At the r2SCAN+SOC level, vlasovite (ZrNa₂Si₄O₁₁) (C2/c, No. 15) shows a valence spin splitting of 0.00 meV, a valence spin splitting coefficient α of 0.00 eV Å, a conduction spin splitting of 0.00 meV and a conduction spin splitting coefficient α of 0.00 eV Å.
At the DFT-r2SCAN level, Y2RhAu (Amm2) shows a shear modulus of 30.5 GPa, a Young's modulus of 82.8 GPa, a Poisson ratio of 0.36, a density of 8.85 g/cm³, a hydrostatic bulk modulus of 94.5 GPa and a universal anisotropy index of 0.82.
At the r2SCAN+rVV10 level, BeAsBr (Cmcm, No. 63) shows an electron mass (along c) of 0.12 m_e, an electron mass (along a) of 0.81 m_e and an electron mass (along b) of 0.87 m_e.
According to r2SCAN+rVV10, AgCrP2S6 (P2/c) has a band centre from the valence band top (filled shells, S 3p) of -3.14 eV.
At the DFT-HSE06 level, YCeH₂Cl₄ (P6̄m2, No. 187) shows a computed least direct gap of 4.16 eV.
At the r2SCAN+U level, NiMnTeO6 (P42nm) shows a field gradient Vzz (Ni) of 0.65 ×10²¹ V/m², a field gradient's asymmetry (Ni) of 0.99, a quadrupole coupling size (Ni) of 2.54 MHz, a highest NQR line (Ni) of 1.46 MHz, a field gradient Vzz (Mn) of -0.89 ×10²¹ V/m² and a field gradient's asymmetry (Mn) of 0.09.
At the DFT-r2SCAN level, Mo₂ZrScC₃ (Cm, No. 8) shows a colour CIELAB (L*) of 76, a colour CIELAB (a*) of -1, a colour CIELAB (b*) of 4 and a colour CIELAB (C*) of 4.
According to DFT-r2SCAN, SbP₅ (P2₁/m, No. 11) has a mean Bader basin volume (Sb) of 25.3 Å³ and a mean Bader basin volume (P) of 20.8 Å³.
At the r2SCAN+rVV10 level, C₂₈H₂₈P₆ (P1̄, No. 2) shows a formation energy of 0.00 eV/atom.
According to DFT-r2SCAN, Ru2ZrAl (Fm-3m) has a mean Bader basin volume (Ru) of 21.0 Å³, a mean Bader basin volume (Zr) of 12.0 Å³ and a mean Bader basin volume (Al) of 7.2 Å³.
According to DFT-r2SCAN, Ga₂ZnHf₆ (P6̄2m, No. 189) has an interband ε2 (0.5 eV) of 37, an interband ε2 (0.75 eV) of 23, an interband ε2 (1 eV) of 18, an interband ε2 (1.25 eV) of 18, an interband ε2 (1.5 eV) of 19 and an interband ε2 (2 eV) of 24.
At the DFT-r2SCAN level, CrMo₂W (P4/mmm, No. 123) shows a states at the Fermi level per eV per atom of its element (W 5d) of 0.29, a states at the Fermi level per eV per atom of its element (Mo 4d) of 0.42 and a states at the Fermi level per eV per atom of its element (Cr 3d) of 0.47.
At the DFT-r2SCAN level, Nb₄Hf₂C₃S₃ (C2/c, No. 15) shows a plasma frequency of 3.31 eV, a rms Fermi velocity of 4.54 ×10⁵ m/s, a resistivity times mean free path of 21.3 ×10⁻¹⁶ Ω m², a lowest plasma frequency of 2.07 eV, a highest plasma frequency of 3.85 eV and a resistivity times mean free path along best axis of 16.5 ×10⁻¹⁶ Ω m².
According to DFT-r2SCAN, MoW₁₄Zr (Cmmm, No. 65) has an electrons per atom (filled shells, Zr 4d) of 3.3, a band centre from the Fermi level (filled shells, Zr 4d) of -2.51 eV, an electrons per atom (filled shells, W 5d) of 4.9, a band centre from the Fermi level (filled shells, W 5d) of -2.99 eV, an electrons per atom (filled shells, Mo 4d) of 5.2 and a band centre from the Fermi level (filled shells, Mo 4d) of -2.83 eV.
According to DFT-r2SCAN, Mn₃Cu₃S₈ (R3̄m, No. 166) has a nearest neighbours (Cu–S) of 2.25 Å and a nearest neighbours (Mn–S) of 2.36 Å.
At the DFT-r2SCAN level, Ga₂IrRhY₂ (Pmc2₁, No. 26) shows a permittivity at 633 nm (ε1) of 5.5 and a permittivity at 633 nm (ε2) of 18.